formula & space group & case & theory & relative energy of the most stable configuration found at 3.61 Å separation (q = -2, closest pair set to zero) [eV] \\
\hline
3C-SiC & No. 216 & $\mathrm{Al_{Si}}$–$\mathrm{B_{C}}$ & DFT (r2SCAN) & -0.71 \\